Crystal & Space group & Case & Theory & Remark & Result \\
\hline
monoclinic hafnium oxide & P2$_{1}$/c & $\mathrm{Pd_{Hf}}$, charge -1, spin 1/2, about C1 symmetry, nucleus: O with 3 Hf at 2.14 to 2.29 Å and 1 Pd at 2.19 Å, 2.19 Å from the atom with the most spin & HSE06 & - & isotropic part of the ¹⁷O hyperfine tensor -11.6 MHz; A$_{dip}$(¹⁷O) (A∥ = A$_{iso}$ + 2A_dip) -2.48 MHz; ¹⁷O quadrupole coupling constant -3.26 MHz; nuclear quadrupole coupling asymmetry η 0.14; spin density integrated over the atom's Voronoi cell 0.011 electrons; N$_{s}$↑ − N$_{s}$↓ in the atom's PAW sphere 0.001 electrons \\
amorphous In-Ga-Zn-O (In:Ga:Zn = 1:2:1) & - & O atom (bonded to 3 Ga; 3.88 Å from the defect) at an O vacancy holding two H (charge +2; as one H on metal and a hydroxyl; the missing O was bonded to 2 In, 1 Ga and 1 Zn; nearest metals Zn at 2.0 Å, In at 2.2 Å, In at 2.3 Å, Ga at 2.5 Å and In at 3.4 Å) & LAK on r2SCAN geometries & such values missed their lab check; a learned potential made the glass & ¹⁷O C_Q 3.92 MHz \\
bare α-quartz SiO2(0001), closed by siloxane bridges & - & reaction Sn(NMe2)4 → Sn(NMe2)3* + NMe2* (dissociative adsorption), 1.44 nm² cell & rev-vdW-DF2//r2SCAN+rVV10 & not checked against measurements; another bond may react more easily; may be largely strain & overall reaction energy, from the separated reactants to the product 2.72 eV \\
cubic cobalt disilicide (CoSi$_{2}$) & Fm$\bar{3}$m & added Ni atom, in a Co site, the original Co pushed off it & PBEsol + defect scattering theory & not checked against measurements; less reliable, as a host atom has left its site & dilute-limit defect resistivity per at.% 7.17 μΩ cm per at.% \\
6-layer stack of BN in Ab Bc Ab Ca Bc Ca stacking & - & bottom-up stacking notation, uppercase anions & HSE06 on r2SCAN+rVV10 geometries & not checked against measurements & layer-projected weight of the conduction band minimum (CBM) on layer 5 from the bottom 5 %; layer-projected weight of the conduction band minimum (CBM) on layer 6 from the bottom 1 % \\
GaP:Se (F-43m, N_Se = 3.9×10²⁰ cm⁻³, 1.56% of P sites) & - & periodic neutral impurities, r2SCAN lattice of the undoped host, spin-orbit coupling neglected & LAK on r2SCAN geometries & not checked against measurements & Fermi-surface band velocity as a fraction of the undoped band's, corrected for folding by the dopant superlattice 1; unfolded spectral weight at the Fermi level 87 %; fraction of the band's weight on selenium at the Fermi surface 2.6 %; pre-doping band weight on the replaced atom at E$_{F}$ 0.6 % \\
zincblende aluminum antimonide & - & $\mathrm{K_{Al}}$ & HSE06 & not converged with the cell's size; spin-orbit coupling matters here, and is left out & acceptor ionization energy (0/−) 0.52 eV; (0/−) defect level below the bottom of the conduction band 1.24 eV \\
(0001) surface of β-Si$_{3}$N$_{4}$ terminated by Cl (6.0 nm⁻²) and NH (6.0 nm⁻²) & - & etch step (*N)2(*NH)SiCl + HF(g) + NH3(g) → (*N)2SiClF + *NH2 + NH3(g) (HF breaking the Si-N back bond (to *NH), with NH3 as the proton's relay), A$_{cell}$ = 1.50 nm² & HSE06-D3(BJ)//r2SCAN+rVV10 & not checked against measurements & combined adsorption energy E$_{ads}$ of both molecules in the pre-reaction complex (negative if favourable) -0.87 eV \\
hydroxylated wurtzite ZnO(0001), with 5.6 bridging OH per nm² & - & surface O atom (bonded to H and Zn; accepting 2 H bonds from O; 0.6 Å above the adsorbate-free surface's top heavy atom) beside intact adsorbed H2O, coverage 0.92 per nm² & r2SCAN+rVV10 & the slab has an unscreened polarization field; a bond of the surface opens & d_O-H 0.96 Å; d_O-Zn 1.95 Å; minimum H···A hydrogen-bond distance with this atom as acceptor A and O as donor 1.60 Å \\
amorphous In-Ga-Zn-O (In:Ga:Zn = 1:3:2) & - & O atom (bonded to 2 Ga and 1 Zn; 3.71 Å from the defect) at an O vacancy with one H 2.2 Å away (charge -1; as H on metal; the missing O was bonded to 3 Ga; the metals nearest to the vacant site are Ga at 1.6 Å, Ga at 1.6 Å, Ga at 2.5 Å, Ga at 3.2 Å and Ga at 3.3 Å) & LAK on r2SCAN geometries & such values missed their lab check; a learned potential made the glass; metals trap two of the electrons, and in HSE06 such forms are almost never as stable as charge +1 & ¹⁷O C_Q 5.47 MHz \\
ZrO$_{2}$:La (Pca2₁, 6.25% cation-site substitution, 1.56% of O sites vacant for charge balance) & - & (111) film, +1% biaxial strain, Zr$_{30}$La$_{2}$O$_{63}$ SQS cell, homogeneous polarization switching via Pbcm with O crossing the cation planes & r2SCAN & not checked against measurements & polarization reversal barrier 139.6 meV per formula unit; ΔE between final and initial polarization states, E$_{final}$ − E$_{initial}$, with dopants kept on their original sites 2.7 meV per formula unit; P$_{s}$ along c (ΔP/2) 68.6 μC cm⁻² \\
cubic yttrium oxide & Ia$\bar{3}$ & $\mathrm{Cu_{Y}}$, net charge -2, at the Y lattice position having 6 O atoms 2.25 to 2.33 Å away & r2SCAN & - & Q_O (Bader, single atom at r = 2.0 Å from the defect centre) -1.38 e; Q_O (Bader, single atom at r = 2.1 Å from the defect centre) -1.39 e; Q_O (Bader, single atom at r = 2.4 Å from the defect centre) -1.42 e; Q_O (Bader, single atom at r = 2.6 Å from the defect centre) -1.44 e; Q_O (Bader, single atom at r = 3.0 Å from the defect centre) -1.44 e; Q_O (Bader, single atom at r = 3.1 Å from the defect centre) -1.43 e \\
CH$_{2}$CHC(ads) → CHCHC(ads) + H(ads) on Al/Cu-terminated θ-CuAl$_{2}$(101) & - & - & RPBE//rev-vdW-DF2 & not checked against measurements & reaction energy with each species adsorbed separately 0.26 eV \\
O vacancy with added N near the amorphous SiO$_{2}$/amorphous InGaZnO$_{4}$ interface (model 2) & - & a-InGaZnO$_{4}$ side of interface 2, d = 0.5 Å & HISS & one site in one model; includes a wider rearrangement of the stack; the same calculation in HSE06 missed its lab check & thermodynamic transition level ε(+4/+2) relative to the valence band maximum of amorphous InGaZnO$_{4}$ 1.40 eV \\
8-formula-unit BaTiO$_{3}$ perovskite supercell with 1 Nb substituted for Ti and 1 N for O & - & lowest-energy configuration in the search, zero-stress geometry, symmetry Cm & r2SCAN+rVV10 & not checked against measurements & maximum atomic displacement of O relative to its ideal position 0.06 Å; maximum atomic displacement of N relative to its ideal position 0.02 Å \\
CrF$_{3}$(01$\bar{1}$2) at its fivefold site & - & reaction Cr* + F* + HCl(g) → CrCl* + HF(g) at a top Cr atom (originally bonded to 5 F), 1.27 nm² slab cell & ωB97M-V//r2SCAN+rVV10 & not checked against measurements; a state may be metastable & reaction energy of the ligand's uptake -0.16 eV \\